DFT results

cadmium manganese uranium oxide CdMn2UO6 (Ibca) / r2SCAN+U / D_calc: 6.90 g/cm^3 / formation energy with respect to competing phases: 34 meV per atom
V2SiSe5 (P-1) / r2SCAN+rVV10 / D_calc: 5.13 g/cm^3 / formation energy with respect to competing phases: 107 meV per atom / cohesive energy (E_coh): 4.24 eV/atom / total density of states (TDOS) at EF: 0.24 per eV per atom
scandium indium nitride Sc3InN4 (R-3m) / r2SCAN meta-GGA / D_calc: 5.43 g/cm^3 / formation energy with respect to competing phases: 65 meV per atom / cohesive energy (E_coh): 5.80 eV/atom
silicon monobromide (P-3m1) / r2SCAN meta-GGA / D_calc: 3.20 g/cm^3 / formation energy with respect to competing phases: 78 meV per atom / cohesive energy (E_coh): 3.50 eV/atom
intermetallic MnRu2 (Cmcm) / DFT (PBEsol) / D_calc: 11.48 g/cm^3 / formation energy with respect to competing phases: 20 meV per atom / total density of states (TDOS) at EF: 0.93 per eV per atom
Zn4SiN4 (Cmc2_1) / r2SCAN meta-GGA / D_calc: 4.83 g/cm^3 / formation energy with respect to competing phases: 106 meV per atom / cohesive energy (E_coh): 3.64 eV/atom
Rh2Si3Bi (Pm) / r2SCAN meta-GGA / D_calc: 7.61 g/cm^3 / formation energy with respect to competing phases: 71 meV per atom / cohesive energy (E_coh): 5.03 eV/atom / total density of states (TDOS) at EF: 0.24 per eV per atom
terbium zinc germanide Tb2Zn3Ge5 (Pm) / r2SCAN meta-GGA / D_calc: 7.12 g/cm^3 / formation energy with respect to competing phases: 81 meV per atom / total density of states (TDOS) at EF: 0.17 per eV per atom
praseodymium cadmium antimonide Pr2Cd3Sb4 (P-3m1) / r2SCAN+rVV10 / D_calc: 6.58 g/cm^3 / formation energy with respect to competing phases: 41 meV per atom / total density of states (TDOS) at EF: 0.27 per eV per atom
Sn2TeO6 (C2/c), non-spin-polarized / r2SCAN+rVV10 / D_calc: 6.99 g/cm^3 / cohesive energy (E_coh): 4.54 eV/atom
intermetallic Co13Pt3 (Imm2) / r2SCAN meta-GGA / D_calc: 11.99 g/cm^3 / formation energy with respect to competing phases: 27 meV per atom / cohesive energy (E_coh): 4.97 eV/atom / total density of states (TDOS) at EF: 0.68 per eV per atom
barium magnesium oxide Ba2Mg3O5 (Immm) / r2SCAN meta-GGA / D_calc: 5.09 g/cm^3 / formation energy with respect to competing phases: 149 meV per atom / cohesive energy (E_coh): 5.08 eV/atom
intermetallic Dy2Mn3Co7 (R3m) / r2SCAN meta-GGA / D_calc: 8.79 g/cm^3 / formation energy with respect to competing phases: 13 meV per atom / total density of states (TDOS) at EF: 0.35 per eV per atom
copper tungsten fluoride CuWF8 (P-1) / r2SCAN+rVV10 / D_calc: 5.01 g/cm^3 / formation energy with respect to competing phases: 25 meV per atom / cohesive energy (E_coh): 4.53 eV/atom
yttrium ruthenium oxide Y2RuO6 (Pbca) / r2SCAN meta-GGA / D_calc: 5.46 g/cm^3 / formation energy with respect to competing phases: 25 meV per atom / cohesive energy (E_coh): 6.12 eV/atom
magnesium palladium phosphide MgPd9P12 (P2_1/c), non-spin-polarized / r2SCAN+rVV10 / D_calc: 6.30 g/cm^3 / cohesive energy (E_coh): 4.30 eV/atom / total density of states (TDOS) at EF: 0.166 per eV per atom